Formula	Case	Theory	Remark	Reaction energy for separately adsorbed reactants and products [eV]
the reaction CH3OH* → CH2OH* + H* on Rh(111) precovered with 11.9 F per nm²	1.01 nm² cell	RPBE//rev-vdW-DF2	not checked against measurements; includes a transfer of charge that depends on the cell, and is probably overstated	0.21
formation of HCOO* and H* from HCOOH* on the Ru(101̄5) slab with EtCp preadsorbed at a surface density of 1.8 nm⁻²	supercell area of 1.69 nm²	rev-vdW-DF2	not checked against measurements; an adsorbed state may be short-lived	-1.41